Simulation summary

In2AlP3 [Cmc2_1, No. 36] by DFT-HSE06 → Nv*K* for holes (HSE06) 0.9, smallest eigenvalue of the HSE06 hole effective mass tensor 0.65 m_e, HSE06 hole effective mass along the heaviest direction 1.13 m_e, minimum vertical separation between the two highest valence bands near the VBM (HSE06) 0.05 eV, assured p-type complexity factor at the HSE06 level 0.9, assured hole density-of-states effective mass (HSE06) 0.72 m_e
SrBePH [P3m1, No. 156] by DFT-HSE06 → Nv*K* for holes (HSE06) 1.1, smallest eigenvalue of the HSE06 hole effective mass tensor 0.66 m_e, HSE06 hole effective mass along the heaviest direction 0.74 m_e, minimum vertical separation between the two highest valence bands near the VBM (HSE06) 0.43 eV, assured p-type complexity factor at the HSE06 level 1.1, assured hole density-of-states effective mass (HSE06) 0.73 m_e
AgZnBeAlTe4 [I-4, No. 82] by DFT-HSE06 → Nv*K* for holes (HSE06) 1.1, smallest eigenvalue of the HSE06 hole effective mass tensor 0.53 m_e, HSE06 hole effective mass along the heaviest direction 0.54 m_e, minimum vertical separation between the two highest valence bands near the VBM (HSE06) 0.03 eV, assured p-type complexity factor at the HSE06 level 1.1, assured hole density-of-states effective mass (HSE06) 0.57 m_e
SrAg2GeS4 [I-42m, No. 121] by DFT-HSE06 → Nv*K* for holes (HSE06) 1.1, smallest eigenvalue of the HSE06 hole effective mass tensor 0.37 m_e, HSE06 hole effective mass along the heaviest direction 0.99 m_e, minimum vertical separation between the two highest valence bands near the VBM (HSE06) 1.67 eV, assured p-type complexity factor at the HSE06 level 1.1, assured hole density-of-states effective mass (HSE06) 0.50 m_e
PdP2 [C2/c] by DFT-HSE06 → Nv*K* for holes (HSE06) 10.3, smallest eigenvalue of the HSE06 hole effective mass tensor 0.42 m_e, HSE06 hole effective mass along the heaviest direction 9.92 m_e, minimum vertical separation between the two highest valence bands near the VBM (HSE06) 0.59 eV, assured p-type complexity factor at the HSE06 level 7.2, assured hole density-of-states effective mass (HSE06) 2.35 m_e
MgZn2BeTe4 [I-42m, No. 121] by DFT-HSE06 → Nv*K* for holes (HSE06) 1.6, smallest eigenvalue of the HSE06 hole effective mass tensor 0.53 m_e, HSE06 hole effective mass along the heaviest direction 0.53 m_e, minimum vertical separation between the two highest valence bands near the VBM (HSE06) 0.01 eV, assured p-type complexity factor at the HSE06 level 1.6, assured hole density-of-states effective mass (HSE06) 0.74 m_e
Mg4As2Te [I-4m2, No. 119] by DFT-HSE06 → Nv*K* for holes (HSE06) 0.8, smallest eigenvalue of the HSE06 hole effective mass tensor 0.71 m_e, HSE06 hole effective mass along the heaviest direction 1.35 m_e, minimum vertical separation between the two highest valence bands near the VBM (HSE06) 0.10 eV, assured p-type complexity factor at the HSE06 level 0.8, assured hole density-of-states effective mass (HSE06) 0.75 m_e
MgHfN2 [R-3m, No. 166] by DFT-HSE06 → Nv*K* for holes (HSE06) 1.0, smallest eigenvalue of the HSE06 hole effective mass tensor 0.60 m_e, HSE06 hole effective mass along the heaviest direction 1.93 m_e, minimum vertical separation between the two highest valence bands near the VBM (HSE06) 0.08 eV, assured p-type complexity factor at the HSE06 level 1.0, assured hole density-of-states effective mass (HSE06) 0.79 m_e